crystal; space group; functional; remark; result
As1 F6 Fe1 K1; C2; r2SCAN+U; -; atomic volume 16.5 Å³ per atom
C₁₇H₁₂ClNO₂; P1̄; r2SCAN+rVV10; -; "C 2p PDOS per atom integrated over occupied states 2.7; carbon 2p band centre (filled states only, valence band top at zero) -5.48 eV; H 1s PDOS per atom integrated over occupied states 0.6; hydrogen 1s band centre (filled states only, valence band top at zero) -6.73 eV; O 2p PDOS per atom integrated over occupied states 4.7; oxygen 2p band centre (filled states only, valence band top at zero) -4.61 eV"
Pt8B2P; C2/m; r2SCAN meta-GGA; -; "optical absorption per unit volume of a small spherical particle in water between 400 and 700 nm 13 μm²/μm³; optical absorption per unit volume of a small spherical particle in water between 700 and 1350 nm 4.9 μm²/μm³"
Au2 Cu1 Zn6; C2/m; r2SCAN meta-GGA; -; "absorptive part of the interband relative permittivity at 0.5 eV 83; absorptive part of the interband relative permittivity at 0.75 eV 41; absorptive part of the interband relative permittivity at 1 eV 35; absorptive part of the interband relative permittivity at 1.25 eV 32; absorptive part of the interband relative permittivity at 1.5 eV 27; absorptive part of the interband relative permittivity at 2 eV 19"
Al7 Bi4 Co1 O18; P2; r2SCAN+U; -; "hole effective mass at 11° from the a axis 3.9 mₑ; m_h at 11° to the (001) plane normal 4.8 mₑ; m_h* (∥ b) 9.6 mₑ"
Ac2 Cr1 O8 Te1; P1̄; r2SCAN meta-GGA; -; "Te 5s PDOS per atom integrated over occupied states 0.7; tellurium 5s band centre (filled states only, valence band top at zero) -10.11 eV; Te 5p PDOS per atom integrated over occupied states 1.2; tellurium 5p band centre (filled states only, valence band top at zero) -6.30 eV; O 2p PDOS per atom integrated over occupied states 4.8; oxygen 2p band centre (filled states only, valence band top at zero) -3.07 eV"
Ag2 Ca2 Y1; P4/mbm; r2SCAN meta-GGA; -; "optical absorption per unit volume of a small spherical particle in water between 400 and 700 nm 34 μm²/μm³; optical absorption per unit volume of a small spherical particle in water between 700 and 1350 nm 5.4 μm²/μm³"
Cl7 Cs2 K1 Sr2; I4/mmm; r2SCAN+rVV10; -; energy separation between the two highest valence bands 0.00 eV
La1 Ni1 P2 Rh1; P4/nmm; r2SCAN meta-GGA; -; average imaginary part of the interband relative permittivity (800–2500 nm) 31
Na2PO3F; P212121; r2SCAN shifted to the HSE06 gap; -; "static refractive index n(0) 1.48; ion-clamped dielectric constant 2.19; n at 589 nm 1.49; birefringence Δn at long wavelengths 0.023; birefringence at 589 nm 0.024; V_d 81"
Br1 Re1 Th1; P3̄m1; r2SCAN+rVV10; -; "R at λ = 450 nm 31 %; R at λ = 550 nm 38 %; R at λ = 633 nm 37 %; R at λ = 650 nm 37 %"
Bi1 Sc3 Te8 Tl4; R3̄m; r2SCAN+rVV10; -; "NN Sc–Te separation 2.96 Å; NN Bi–Te separation 3.09 Å; NN Tl–Te separation 3.33 Å"
Pd5 Pt6 Sc1; Immm; r2SCAN meta-GGA; metallic, and in good metals electrons carry most of the heat; "bulk modulus divided by modulus of rigidity 3.10; v_l 4.42 km s⁻¹; transverse acoustic velocity 2.10 km s⁻¹; average acoustic velocity 2.36 km s⁻¹; Debye temp. 283 K; κ_L,min 0.78 W/(m·K)"
Co1 Pt1 Ti2; P2/m; r2SCAN meta-GGA; -; "logarithmic volume derivative of the magnetic moment 2.91; inverse volume compressibility 169 GPa"
O7 Sr1 Ta2 Tl2; C2/m; r2SCAN+rVV10; -; "energy above the hull (EAH) 0.0 meV/atom; E_coh 6.31 eV atom⁻¹; mass density 9.05 g/cm^3; formation energy per atom including spin-orbit coupling -2.669 eV atom⁻¹"
Ga4 La1 Zn3; P4/mmm; r2SCAN meta-GGA; -; "CIE L* 83; a* (CIELAB colour) -1; b* -2; C* 3"